Calculated properties

formula	case	functional	remark	isolated-ledge energy per unit length extrapolated from vicinal surfaces with 7.8–15.6 Å wide terraces [meV/Å]
tungsten disilicide	[11̄0]-oriented step edge on the (110) face, C11b, no reconstruction, single-height step	r²SCAN+rVV10 on rescaled PBEsol geometries	this method missed its lab check; not converged with the slab's thickness or the k-mesh; the unreconstructed terrace may be unstable against steps	1.0